Calculations on the reaction of [Ti(OH)4(H2O)2] with C6H6O in water to give [Ti(C6H5O)(OH)3(H2O)] and 2 H2O (ligand, in any protonation state: phenolate) with PBE0-D3(BJ)/SMD//B3LYP-D4 with 12 explicit outer waters (remark: not checked against measurements, and ωB97M-V/SMD's mean absolute error on binding constants is 1.8 log units) yield a decadic logarithm of Keq at 25 °C of 4.4.
Calculations on Br substituting for one Al atom in the top layer of Al/Co-terminated CoAl(110) (off-site relaxation of Br) with r2SCAN+rVV10 on rescaled rev-vdW-DF2 geometries (remark: the same calculation in rev-vdW-DF2 missed its lab check on pure metals; the slab may have a lower magnetic state) yield an incorporation energy of Br in place of Al (Br supplied by gaseous HBr minus ½ H2, displaced atom going to crystalline Al) of 1.11 eV and an impurity segregation energy, E(this site) − E(same site type 4.1 Å deep) of -5.23 eV.
Calculations on the gas-phase reaction CrO2(OtBu)2 → CrO2(OtBu) + OtBu with a collision-limit estimate on ωB97M(2)//PBE0-D3(BJ) (remark: not checked against measurements) yield a maximum possible log10 k∞ at 200 °C, k∞ in s⁻¹ of -18.5, a maximum possible log10 k∞ at 300 °C, k∞ in s⁻¹ of -11.5 and a maximum possible log10 k∞ at 400 °C, k∞ in s⁻¹ of -6.6.
Calculations on a Gd_{Si} center in ordered Ge0.25Si0.75 in P-4m2, #115 (ordered alloy, Wyckoff position 2g with 2 Si and 2 Ge neighbors at an average distance of 2.38 Å) with r2SCAN yield a non-4f unpaired-electron count for net charge +1 of 0.0, a non-4f unpaired-electron count for net charge 0 of 1 and a non-4f unpaired-electron count for net charge -1 of 0.0.
Calculations on the second intermediate in the aqueous cleavage of the Si-O bond of Si(OH)3-OSi(OH)3 (a cluster model of SiO2) by water (2 further explicit waters, in pure water, associative path; at this point: adduct) with ωB97M-V/SMD//B3LYP-D4 yield a Si–O(leaving group) Wiberg bond index of 0.53, a net atomic charge of the silicon centre from intrinsic atomic orbitals of 1.87 e and an IAO atomic charge on the departing O atom of -1.04 e.
With r2SCAN+rVV10, we obtain for a free-standing (100) film of 6 cation layers cut from non-polar orthorhombic (Pbcn) HfO2 (indexed on a 4.9 × 5.7 × 5.2 Å cell, with 1 × (O replaced by NH) on each face per 30 Å² cell) (remark: not checked against measurements) a surface energy γ (mean of both faces, relative to the crystal and free NH3 and H2O at 0 K) of 3.05 J/m2, an energy measured from bulk monoclinic (P21/c) and reservoirs of free NH3 and H2O at 0 K of 1064.3 meV per cation, an energy of the uncleaved crystal above the bulk monoclinic phase (space group P21/c) of 120.4 meV per cation and an E(products) − E(reactants) per O replaced by NH when the bare slab reacts with NH3 and liberates H2O of 1.312 eV.
Calculations on the second transition state in the aqueous cleavage of the Si-Si bond of Si(OSiH3)3-SiH3 (a cluster model of silicon under its native oxide) by HF2⁻ (3 further explicit waters, etchant at 1 mol/L, associative path; at this point: Si-Si breaks) with ωB97M-V/SMD//B3LYP-D4 yield a Wiberg bond order between the central Si and the leaving Si of 0.28, a net atomic charge of the silicon centre from intrinsic atomic orbitals of 1.87 e and an IAO atomic charge on the departing Si atom of -0.16 e.
With rev-vdW-DF2, we obtain for the reaction cyclo[CH2CH2CH2CH2CH2CH2CH2CH2]* → cyclo[CH2CH2CH2CH2CH2CH2CH2CH]* + H* on Ir(211) (remark: not checked against measurements) a reaction energy E_rxn, non-interacting separate adsorbates of -0.67 eV.
With DD-PBE0, we obtain for an O vacancy in amorphous In-Ga oxide (In:Ga = 1:1) (180-atom sample no. 2, Fermi level at the conduction band minimum, against ½O2) (remark: a learned potential made the glass; not checked against measurements) a minimum formation energy among the sites for charge 0 of 2.62 eV.
With transition-state theory on r2SCAN+rVV10, we obtain for the reaction Ru(dmbd)(CO)3 → Ru(dmbd)(CO)2* + CO* (Ru(dmbd)(CO)3 = tricarbonyl(2,3-dimethylbutadiene)ruthenium) at a full inhibitor layer of butanethiol (bound by BuSH → C4H9S* + ½ H2; 5.6 per nm²) on bare TiN(100) (1.78 nm² cell, gas at 10 Pa) (remark: not checked against measurements; from a constrained structure, not a true saddle; its electronic state is in doubt; the final products' energy is unknown; the inhibitors move aside, over an unknown barrier; the reference layer relaxed to a lower form; with estimated vibrations) a log10 of the net rate per site in s⁻¹ at 150 °C, ignoring competing reactions of -70.0, a log10 of the net rate per site in s⁻¹ at 250 °C, ignoring competing reactions of -57.2 and a log10 of the net rate per site in s⁻¹ at 350 °C, ignoring competing reactions of -48.4.
With harmonic transition-state theory on rev-vdW-DF2, we obtain for the reaction MoO2Cl2* → MoOCl2* + O* on Si-terminated tetragonal MoSi2(112) precovered with 16.9 Si per nm² (1.24 nm² cell) (remark: this method missed its lab check on clean surfaces' barriers; the surface itself rearranges; the layer rearranges into a lower form than its reference; the layer has a lower arrangement that the search missed; the saddle has no imaginary mode on a rigid slab; counts from the reactant's rearranged layer; the top may be too high, as its layer is in a higher form than the reactant's; the saddle is mainly another motion than the bond's breaking; may be too fast, as any rise to the separated fragments isn't counted; further bonds break past the saddle) a lg(k_fwd/s⁻¹) at 200 °C of 9.8, a lg(k_fwd/s⁻¹) at 300 °C of 10.1 and a lg(k_fwd/s⁻¹) at 400 °C of 10.2.
With rev-vdW-DF2, we obtain for the reaction CH2OH* → CHOH* + H* on Si-terminated MnP-type RhSi(011) (axes b < a < c) (remark: not checked against measurements) a reaction energy E_rxn, non-interacting separate adsorbates of 0.37 eV.
With optB88-vdW//rev-vdW-DF2, we obtain for RuOF adsorbed on Ru(0001) with an O precoverage of 3.9 nm⁻² (lateral cell area: 1.02 nm²) (remark: the same calculation in rev-vdW-DF2 missed its lab check on clean surfaces) a chemisorption or physisorption energy (negative if bound) of -4.23 eV and an adsorption energy relative to that on the clean surface (positive = destabilized) of 0.68 eV.
Calculations on intact adsorbed SiH3 on bare RuAl(110) (coverage 1.00 per nm²) with r2SCAN on r2SCAN+rVV10 geometries (remark: partly dissociated, with a bond stretched by over 18%; at best metastable, as a reacted form is lower) yield a WF after adsorption of 4.88 eV.
With vdW-DF2, we obtain for MoOCl4 on the bare cobalt (0001) surface (coverage 1.19 per nm², reacted: split into MoOCl2 (on Co) and 2 × Cl (on Co), 2 Mo-Cl bonds opened) (remark: the same calculation in r2SCAN+rVV10 missed its lab check; other products may be lower) an E_ads for reactive adsorption from the gas phase (negative if exothermic) of -2.91 eV.
With PBE0-D3(BJ)//ωB97X-D3(BJ), we obtain for dissociative ionization of gaseous SnCl2(OH2) into SnCl(OH2) + Cl⁺ + 2 e⁻ by electron impact (remark: not checked against measurements) a thermochemical reaction threshold ΔE(0 K) of 17.12 eV.
With scalar-relativistic r2SCAN, we obtain for an isolated pair of neutral Nb and Ta atoms (lowest electronic state found, classical scattering by the repulsive part of the potential, Ta striking Nb at rest, by laboratory energy) (remark: not checked against measurements) a stopping cross section due to elastic nuclear collisions at 295 eV of 616 eV Å², a stopping cross section due to elastic nuclear collisions at 884 eV of 1250 eV Å², a stopping cross section due to elastic nuclear collisions at 2948 eV of 2470 eV Å² and a stopping cross section due to elastic nuclear collisions at 8843 eV of 4150 eV Å².
With r2SCAN+rVV10, we obtain for the reaction SnCl4(g) → SnCl3* + Cl* (dissociative adsorption) at the two atoms of one dimer (bare Si and bare Si) on Si(001)-(2×1) with all other surface sites capped by H (lateral cell area of 2.36 nm²) a r(Sn-Si), bond formed, in the product geometry of 2.58 Å and a r(Cl-Si), bond formed, in the product geometry of 2.07 Å.
With HSE06 + one-dimensional multiphonon theory, we obtain for an Au_{Ge} center in diamond-cubic germanium in Fd-3m, #227 (net spin moment: 0 μB for charge -1, 1 μB for charge -2) (remark: the spin is unsure; such values missed their lab check badly, and real capture can be far faster) a σn (direct multiphonon, 300 K, q = -1) of 3.7e-17 cm², a σn (direct multiphonon, 150 K, q = -1) of 2.5e-17 cm², a σn (direct multiphonon, 450 K, q = -1) of 3.9e-17 cm², a direct multiphonon rate coefficient for electron capture at T = 300 K into the defect with initial charge q = -1 of 9.4e-10 cm³/s and an Eσ for electron capture near 300 K, initial charge state q = -1 of 0.01 eV.
Calculations on a Ru_{B} center in c-boron nitride (N_defect = 1e20 cm^-3, charge state +1, free-carrier scattering omitted) with HSE06 (partly with r2SCAN force constants) + T-matrix and Boltzmann transport (remark: the same calculation in r2SCAN missed its lab check on dopants that give free carriers; the defect's scattering is probably a little low; from a small supercell, whose images affect the defect strongly) yield a κ_lat at 300 K with boundary scattering (L = 20 nm) of 59.1 W/m-K, a κ_lat at 300 K with boundary scattering (L = 100 nm) of 150 W/m-K and a κ_lat at 300 K with boundary scattering (L = 1000 nm) of 261 W/m-K.
Calculations on a single Cl adatom on Ti(0001) with transition-state theory on PBEsol (remark: the same calculation in r2SCAN+rVV10 missed its lab check on barriers; the program warned about an electronic state; only a scale, as the barrier is under 3 kT) yield a per-path rate constant for hopping in the lowest-barrier direction at 250 °C of 2.7e+11 s⁻¹ and a per-path rate constant for hopping in the lowest-barrier direction at 400 °C of 4.7e+11 s⁻¹.
Calculations on a free-standing (010) film of 6 cation layers cut from monoclinic (P21/c) ZrO2 (with 2 × (O replaced by NH) on each face per 27 Å² cell) with LDA on r2SCAN+rVV10 geometries (remark: not checked against measurements) yield a surface energy γ (mean of both faces, relative to the crystal and free NH3 and H2O at 0 K) of 2.73 J/m2, an energy measured from bulk monoclinic (P21/c) and reservoirs of free NH3 and H2O at 0 K of 759.7 meV per cation and an E(products) − E(reactants) per O replaced by NH when the bare slab reacts with NH3 and liberates H2O of 0.958 eV.
Calculations on the reaction O-H* + Si2Cl6 → O-Si(SiCl3)Cl2* + HCl (first ligand exchange; SiCl3 = trichlorosilyl) on hydroxylated alpha-Al2O3 (0001) surface with 15.3 bridging OH groups per square nanometre (lateral cell area of 1.37 nm²) with transition-state theory on HSE06-D3(BJ)//r2SCAN+rVV10 (remark: r2SCAN+rVV10 missed its lab check on barriers) yield a base-10 logarithm of the per-site rate (s⁻¹, per free site) of barrier crossing from the gas at 1 Torr and 100 °C of -1.1, a base-10 logarithm of the per-site rate (s⁻¹, per free site) of barrier crossing from the gas at 1 Torr and 200 °C of -0.9, a base-10 logarithm of the per-site rate (s⁻¹, per free site) of barrier crossing from the gas at 1 Torr and 300 °C of -0.7 and a base-10 logarithm of the per-site rate (s⁻¹, per free site) of barrier crossing from the gas at 1 Torr and 400 °C of -0.5.
Calculations on a surface Mo atom (bonded to 2 O and 10 Mo, and to Cl of the adsorbate; 1.2 Å below the adsorbate-free surface's top heavy atom) beside intact adsorbed HfCl4 on O(2×1)/Mo(110) with threefold-hollow adsorption at θ_O = 0.5 (at a coverage of 0.89/nm²) with r2SCAN on r2SCAN+rVV10 geometries (remark: at best metastable, as a reacted form is lower) yield an initial-state Bader charge of Mo (no core hole) of 0.53 e and a Q_Bader of Mo (final state, incl. core-hole charge) of 0.08 e.
With HSE06 on r2SCAN geometries, we obtain for an In atom (bonded to 5 O and 1 H; to 5 O without the defect; 2.08 Å from the defect) at an O vacancy holding one H (charge +1; as H on metal; the missing O was bonded to 4 In; nearest metals In at 2.1 Å, In at 2.2 Å, In at 2.2 Å, In at 2.4 Å and Zn at 3.5 Å) in amorphous In-Zn oxide (In:Zn = 1:1) (remark: such values missed their lab check, which had only other elements; a learned potential made the glass) a C_Q(¹¹⁵In) of -291 MHz.
Calculations on the reaction Cu(hfac)2* → Cu(hfac)* + hfac* on Al-terminated θ-CuAl2(001) precovered with 2.7 C2H5 per nm² (1.83 nm² cell, hfac: hexafluoroacetylacetonate) with harmonic transition-state theory on RPBE//rev-vdW-DF2 (remark: the surface itself rearranges; DFT didn't follow the whole path; may be too fast, as any rise to the separated fragments isn't counted) yield a log10 of the reactive sticking coefficient at 300 °C, neglecting site blocking by the layer of 0.0.
With HISS, we obtain for a C_{i} center in beta-trisilicon tetranitride (spin-polarized, total moment 1 μB at charge state +1 and 2 μB at charge state 0, not the lowest-energy structure but a metastable one at charge state 0) a mass-weighted atomic displacement between the relaxed +1 and 0 charge states of 3.69 amu^½ Å and a largest atom displacement on changing charge state, +1/0 of 0.62 Å.
Calculations on NaBa2O in Cmme (r2SCAN structure, axes a < c < b) with PBEsol + Boltzmann transport with a constant mean free path (remark: not checked against measurements; without dispersion, so weakly bound layers or chains may lie too far apart) yield a three-axis-averaged transverse orbital Δρ/ρ(0) at Bℓ = 100 T nm (ℓ the mean free path) of 2.2 %, a three-axis-averaged transverse orbital Δρ/ρ(0) at Bℓ = 1000 T nm (ℓ the mean free path) of 44 %, an orbital magnetoresistance with field parallel to current (average of three axes, B times mean free path = 100 T nm) of 0.99 % and an orbital magnetoresistance with field parallel to current (average of three axes, B times mean free path = 1000 T nm) of 18 %.
Calculations on an In atom (neighbours O at 2.12, 2.16, 2.17, 2.22, 2.24 and 2.27 Å; nearest metal Zn at 3.23 Å; 4.0 Å from the defect) at interstitial H (charge 0; as H on metal; nearest metals Zn at 1.9 Å, In at 2.0 Å, Ga at 2.6 Å, In at 2.9 Å and Zn at 3.0 Å) in amorphous phase of In-Ga-Zn-O with 3:1:2 cation stoichiometry with LAK on r2SCAN geometries (remark: a learned potential made the glass; the structure isn't a minimum in HSE06; this form is never the stable one in HSE06) yield a s-channel spin population in the atom's projector augmented-wave sphere of -0.002 electrons, a p component of the local spin magnetization in the PAW sphere of -0.001 electrons and a spin-up minus spin-down d occupation in the atom's PAW sphere of 0.000 electrons.
Calculations on one Ni atom on free-standing monolayer 1H-MoSe2 with a vacancy of one Mo and three of its Se neighbours (cut from the upper face) (at the transition state for passing through) with r2SCAN+rVV10 (remark: the top is a crossing of two electronic states) yield a signed height from the midplane of the layer, positive above of -0.15 Å, a Bader charge on the Ni atom of 0.18 e, a Hirshfeld moment on Ni of 0.30 Bohr magnetons, a net magnetic moment (spin) of 2 Bohr magnetons, a shortest Ni–Se distance d_min of 2.25 Å and a shortest Ni–Mo distance d_min of 2.78 Å.
Calculations on a surface Cu atom (bonded to 9 Cu, and to N of the adsorbate; 0.2 Å above the adsorbate-free surface's top heavy atom; one of 2 alike) beside the adsorbed product of the step SiMe3(NMe2) → SiMe3* + NMe2* on adsorbate-free Cu(111) (at a coverage of 1.14/nm²) with RPBE ΔSCF on r2SCAN+rVV10 geometries (remark: its lab check passed, but had no case like this; the product may have lower forms) yield a Cu 2p3/2 BE (vs. EF, one-point calibration to experiment) of 932.48 eV and a Cu 2p3/2 BE shift from the substrate signal of -0.33 eV.
Calculations on tetragonal (P42/nmc) Hf0.5Zr0.5O2 with Al on 12.5% of the cation sites, Ce on 6.25% of the cation sites and compensating vacancies on 3.12% of the O sites (stress-free, one quasi-random Hf13Zr13Al4Ce2O62 cell) with LDA (remark: the same calculation in r2SCAN+rVV10 missed its lab check; the tetragonal cell is distorted, and is tetragonal only on average) yield a tr(ε^S)/3 (static, relative) of 27.7, a lowest principal low-frequency permittivity at constant strain, electronic plus ionic of 21.3, a second-largest principal static permittivity at constant strain of 28.6 and a highest principal static relative permittivity at constant strain of 33.3.